a-InGaZnO (In:Ga:Zn = 1:1:4), O atom (bonded to 1 Ga and 3 Zn; 2.62 Å from the defect) at an O vacancy (charge 0; the missing O was bonded to 1 Ga and 3 Zn; nearest metals Zn at 1.5 Å, Ga at 1.6 Å, Zn at 2.2 Å, Zn at 2.6 Å and Zn at 2.8 Å) by r2SCAN (remark: not checked against measurements; a learned potential made the glass; includes a lasting rearrangement of the glass; with the core hole its sign may differ) => initial-state O 1s binding-energy shift (relative to its element's mean in the defect-free film) -0.09 eV, initial-state O 1s binding-energy shift (relative to the same atom without the defect) 0.34 eV
amorphous In-Ga-Zn oxide (In:Ga:Zn = 4:2:3), O atom (bonded to 2 In and 1 Zn; 3.19 Å from the defect) at an O vacancy holding one H (charge -1; as H on metal; the missing O was bonded to 1 In, 1 Ga and 2 Zn; nearest metals Ga at 1.7 Å, Zn at 2.1 Å, In at 2.5 Å, Zn at 2.9 Å and Zn at 3.5 Å) by r2SCAN (remark: not checked against measurements; a learned potential made the glass; it may ionize in a larger cell; metals trap two of the electrons, and in HSE06 such forms are almost never as stable as charge +1; without the cell's charged background, about 0.2 eV higher per unit of positive charge; with the core hole its sign may differ) => initial-state O 1s binding-energy shift (relative to its element's mean in the defect-free film) -0.27 eV, initial-state O 1s binding-energy shift (relative to the same atom without the defect) 0.08 eV
amorphous In-Ga-Zn oxide (In:Ga:Zn = 1:1:2), O atom (bonded to 1 In, 1 Ga and 1 Zn; 3.19 Å from the defect) at an O vacancy holding one H (charge -1; as H on metal; the missing O was bonded to 1 In and 2 Zn; nearest metals Zn at 1.6 Å, Zn at 1.9 Å, In at 2.0 Å, Zn at 3.0 Å and Zn at 3.1 Å) by r2SCAN (remark: not checked against measurements; a learned potential made the glass; it may ionize in a larger cell; metals trap two of the electrons, and in HSE06 such forms are almost never as stable as charge +1; without the cell's charged background, about 0.2 eV higher per unit of positive charge; with the core hole its sign may differ) => initial-state O 1s binding-energy shift (relative to its element's mean in the defect-free film) -0.24 eV, initial-state O 1s binding-energy shift (relative to the same atom without the defect) -0.08 eV
reduced-density amorphous InGaZnO4 (ρ = 5.24 g cm⁻³), O atom (bonded to 1 In and 3 Zn; 3.61 Å from the defect) at interstitial H (charge -1; as a hydroxyl; nearest metals Ga at 2.4 Å, Zn at 2.5 Å, Ga at 3.1 Å, Ga at 3.6 Å and Zn at 3.6 Å) by r2SCAN (remark: not checked against measurements; a learned potential made the glass; it may ionize in a larger cell; metals trap two of the electrons, and in HSE06 such forms are almost never as stable as charge +1; includes a lasting rearrangement of the glass; without the cell's charged background, about 0.2 eV higher per unit of positive charge; with the core hole its sign may differ) => initial-state O 1s binding-energy shift (relative to its element's mean in the defect-free film) 0.27 eV, initial-state O 1s binding-energy shift (relative to the same atom without the defect) 0.04 eV
a-InGaZnO (In:Ga:Zn = 2:1:2), O atom (bonded to 1 In, 1 Ga and 1 Zn; 3.34 Å from the defect) at an O vacancy holding two H (charge +2; as one H on metal and a hydroxyl; the missing O was bonded to 2 In, 1 Ga and 1 Zn; nearest metals Zn at 1.9 Å, In at 2.2 Å, Ga at 2.4 Å, In at 2.6 Å and Zn at 3.2 Å) by r2SCAN (remark: not checked against measurements; a learned potential made the glass; without the cell's charged background, about 0.2 eV higher per unit of positive charge; with the core hole its sign may differ) => initial-state O 1s binding-energy shift (relative to its element's mean in the defect-free film) 0.47 eV, initial-state O 1s binding-energy shift (relative to the same atom without the defect) 0.44 eV
a-InGaZnO (In:Ga:Zn = 2:1:1), O atom (bonded to 4 In; 2.93 Å from the defect) at interstitial H (charge -1; as a hydroxyl; nearest metals Zn at 2.3 Å, In at 2.6 Å, In at 2.7 Å, In at 3.0 Å and In at 3.0 Å) by r2SCAN (remark: not checked against measurements; a learned potential made the glass; it may ionize in a larger cell; metals trap two of the electrons, and in HSE06 such forms are almost never as stable as charge +1; without the cell's charged background, about 0.2 eV higher per unit of positive charge; with the core hole its sign may differ) => initial-state O 1s binding-energy shift (relative to its element's mean in the defect-free film) -0.04 eV, initial-state O 1s binding-energy shift (relative to the same atom without the defect) -0.11 eV
a-InGaO (In:Ga = 3:1), O atom (bonded to 4 In; 3.16 Å from the defect) at an O vacancy holding one H (charge +1; as H on metal; the missing O was bonded to 2 In and 1 Ga; nearest metals Ga at 1.8 Å, In at 2.6 Å, In at 2.6 Å, Ga at 2.9 Å and In at 3.6 Å) by r2SCAN (remark: not checked against measurements; a learned potential made the glass; without the cell's charged background, about 0.2 eV higher per unit of positive charge; with the core hole its sign may differ) => initial-state O 1s binding-energy shift (relative to its element's mean in the defect-free film) 0.34 eV, initial-state O 1s binding-energy shift (relative to the same atom without the defect) 0.10 eV
amorphous In-Ga-Zn oxide (In:Ga:Zn = 4:1:1), O atom (bonded to 4 In; 2.99 Å from the defect) at an O vacancy (charge 0; the missing O was bonded to 3 In and 1 Zn; nearest metals Zn at 1.9 Å, In at 2.0 Å, In at 2.1 Å, In at 2.3 Å and In at 3.7 Å) by r2SCAN (remark: not checked against measurements; a learned potential made the glass; it may ionize in a larger cell; with the core hole its sign may differ) => initial-state O 1s binding-energy shift (relative to its element's mean in the defect-free film) 0.23 eV, initial-state O 1s binding-energy shift (relative to the same atom without the defect) 0.18 eV
amorphous In-Ga-Zn oxide (In:Ga:Zn = 2:2:1), O atom (bonded to 3 In and 1 Ga; 3.86 Å from the defect) at interstitial H (charge -1; as a hydroxyl; nearest metals Ga at 2.4 Å, In at 2.6 Å, In at 2.7 Å, In at 3.2 Å and In at 3.2 Å) by r2SCAN (remark: not checked against measurements; a learned potential made the glass; metals trap two of the electrons, and in HSE06 such forms are almost never as stable as charge +1; includes a lasting rearrangement of the glass; without the cell's charged background, about 0.2 eV higher per unit of positive charge; with the core hole its sign may differ) => initial-state O 1s binding-energy shift (relative to its element's mean in the defect-free film) -0.20 eV, initial-state O 1s binding-energy shift (relative to the same atom without the defect) -0.04 eV
amorphous In-Zn oxide (In:Zn = 5:1), O atom (bonded to 3 In and 1 Zn; 2.73 Å from the defect) at interstitial H (charge +1; as a hydroxyl; nearest metals In at 2.6 Å, In at 2.7 Å, In at 2.9 Å, In at 3.0 Å and In at 3.2 Å) by r2SCAN (remark: not checked against measurements; a learned potential made the glass; without the cell's charged background, about 0.2 eV higher per unit of positive charge; with the core hole its sign may differ) => initial-state O 1s binding-energy shift (relative to its element's mean in the defect-free film) 0.19 eV, initial-state O 1s binding-energy shift (relative to the same atom without the defect) -0.02 eV
a-InGaZnO (In:Ga:Zn = 5:1:3), O atom (bonded to 2 In and 2 Zn; 3.51 Å from the defect) at interstitial H (charge -1; as a hydroxyl; nearest metals Ga at 2.4 Å, Ga at 2.5 Å, In at 2.6 Å, Zn at 3.0 Å and In at 3.1 Å) by r2SCAN (remark: not checked against measurements; a learned potential made the glass; it may ionize in a larger cell; metals trap two of the electrons, and in HSE06 such forms are almost never as stable as charge +1; includes a lasting rearrangement of the glass; without the cell's charged background, about 0.2 eV higher per unit of positive charge; with the core hole its sign may differ) => initial-state O 1s binding-energy shift (relative to its element's mean in the defect-free film) 0.08 eV, initial-state O 1s binding-energy shift (relative to the same atom without the defect) -0.11 eV
a-InGaZnO (In:Ga:Zn = 1:3:6), O atom (bonded to 1 Ga and 2 Zn; 2.81 Å from the defect) at an O vacancy (charge +2; the missing O was bonded to 2 Ga and 1 Zn; nearest metals Ga at 1.8 Å, Zn at 2.0 Å, Ga at 2.7 Å, Zn at 3.0 Å and Zn at 3.5 Å) by r2SCAN (remark: not checked against measurements; a learned potential made the glass; includes a lasting rearrangement of the glass; without the cell's charged background, about 0.2 eV higher per unit of positive charge; with the core hole its sign may differ) => initial-state O 1s binding-energy shift (relative to its element's mean in the defect-free film) 0.03 eV, initial-state O 1s binding-energy shift (relative to the same atom without the defect) 0.11 eV
Ga2O3 with an amorphous structure, O atom (bonded to 3 Ga; 3.60 Å from the defect) at interstitial H (charge +1; as a hydroxyl; nearest metals Ga at 2.4 Å, Ga at 2.5 Å, Ga at 2.8 Å, Ga at 3.3 Å and Ga at 3.3 Å) by r2SCAN (remark: not checked against measurements; a learned potential made the glass; includes a lasting rearrangement of the glass; without the cell's charged background, about 0.2 eV higher per unit of positive charge; with the core hole its sign may differ) => initial-state O 1s binding-energy shift (relative to its element's mean in the defect-free film) 0.37 eV, initial-state O 1s binding-energy shift (relative to the same atom without the defect) 0.07 eV
a-InGaZnO (In:Ga:Zn = 1:4:1), O atom (of a hydroxyl; neighbours Ga at 1.87 Å (which has 4 O), Ga at 2.11 Å (6 O), Ga at 2.22 Å (5 O); H at 1.008 Å; 1.01 Å from the defect) at an O vacancy holding two H (charge +2; as one H on metal and a hydroxyl; the missing O was bonded to 1 In and 2 Ga; nearest metals Ga at 1.6 Å, Ga at 2.0 Å, In at 2.6 Å, Ga at 3.2 Å and Ga at 3.3 Å) by r2SCAN (remark: not checked against measurements; a learned potential made the glass; without the cell's charged background, about 0.2 eV higher per unit of positive charge; with the core hole its sign may differ) => initial-state O 1s binding-energy shift (relative to its element's mean in the defect-free film) 0.78 eV, initial-state O 1s binding-energy shift (relative to the same atom without the defect) 1.31 eV
a-InGaZnO (In:Ga:Zn = 3:1:1), O atom (bonded to 2 In and 2 Zn; 3.66 Å from the defect) at interstitial H (charge -1; as H on metal; nearest metals Zn at 1.7 Å, In at 1.9 Å, In at 3.0 Å, In at 3.3 Å and Ga at 3.4 Å) by r2SCAN (remark: not checked against measurements; a learned potential made the glass; usually not the lowest form at this charge; without the cell's charged background, about 0.2 eV higher per unit of positive charge; with the core hole its sign may differ) => initial-state O 1s binding-energy shift (relative to its element's mean in the defect-free film) -0.20 eV, initial-state O 1s binding-energy shift (relative to the same atom without the defect) 0.05 eV
amorphous In-Ga-Zn oxide (In:Ga:Zn = 5:1:6), O atom (bonded to 1 In and 2 Zn; 3.86 Å from the defect) at an O vacancy holding two H (charge 0; as two H on metals; the missing O was bonded to 3 In; nearest metals In at 2.0 Å, In at 2.4 Å, In at 2.5 Å, In at 2.6 Å and In at 3.1 Å) by r2SCAN (remark: not checked against measurements; a learned potential made the glass; includes a lasting rearrangement of the glass; with the core hole its sign may differ) => initial-state O 1s binding-energy shift (relative to its element's mean in the defect-free film) -0.30 eV, initial-state O 1s binding-energy shift (relative to the same atom without the defect) 0.09 eV